We ran r²SCAN+rVV10 on AlGa3N4(010) [Cm] [wurtzite (11-20)] with a ZnS(110) [F-43m] overlayer, fit 2 and found that its interfacial work of separation is 0.695 J m⁻², its shortest interatomic distance across the interface is 1.98 Å and its interfacial dipole energy is 0.865 eV.
When Si(111) [Fd-3m] with a CdF2(111) [Fm-3m] overlayer, fit 3 is calculated with r²SCAN+rVV10, the shortest interatomic distance across the interface is 1.68 Å.
We ran r²SCAN+rVV10 on CaS(100) [Fm-3m] with a Ca(100) [Fm-3m] overlayer (remark: this method failed a lab check: work of separation) and found that its interfacial work of separation is 0.933 J m⁻².
When MgO(100) [Fm-3m] with a ZnTe(110) [F-43m] overlayer is calculated with r²SCAN+rVV10, the interfacial work of separation is 0.249 J m⁻², the shortest interatomic distance across the interface is 3.27 Å and the interfacial dipole energy is 0.234 eV.